Computed values

PBEsol on HSE06 geometries gives a complex of a substitutional germanium dopant and a substitutional magnesium dopant in cubic diamond (C) (charge +1, spin 1/2, about Cs symmetry, nucleus: C with 3 C at 1.47 to 1.60 Å and 1 Mg at 1.86 Å, with the most spin) an isotropic HFCC for ¹³C of 36.1 MHz, a dipolar part of the ¹³C hyperfine interaction, (A∥ − A_iso)/2 of 29.9 MHz and a ∫(ρ↑ − ρ↓) dV over the atom's Voronoi cell of 0.247 electrons.